A Bi dopant on a Sn site (next to 1 Ge and 3 Sn) in Sn3Ge7Si2 in #156 (1/9 substitution) was studied in r²SCAN+SOC, where its mean density of states in a window of roughly ±0.4 eV centred on E_F equals 0.203 states/eV per atom.
Within rVV10, a 2D form of PtSnO4 in #12 (1-layer slab) (remark: doubtful) is found to have a hole effective mass m_h* harmonically averaged over directions of 1.720 m₀.
Within r²SCAN, a C dopant on a N site in K2N2F in #2 (1/14 substitution) is found to have a substitutional energy of -0.44 eV.
Se substituting for S (site 1 of 3) in a sheet of In2Ga2S3Te3 (1 in 6) was studied in r²SCAN+SOC (remark: doubtful: it includes the strain energy of another functional's geometry), where its substitutional energy equals 0.11 eV.
Within r²SCAN, Zn3Cd5S6Te2 in #160 is found to have a calculated ε(lowest unoccupied) − ε(highest occupied) of 0.019 eV.
Within GAM, a neutral Ge monovacancy (next to 4 Ge) in SnGe2C in #187 (32-atom cell, μ_i = μ_i(pure element)) (remark: doubtful: it includes the strain energy of another functional's geometry) is found to have an energy of formation of 0.49 eV.
a (110)-oriented InCuPdHf surface in #216 (9.1 Å thick layer) was studied in PBEsol, where its surface formation energy equals 1.68 J m-2.
a (101)-oriented Ga4V2Zr surface in #139 (8.0 Å thick layer) was studied in HSE06, where its calculated energy gap equals 0.00 eV.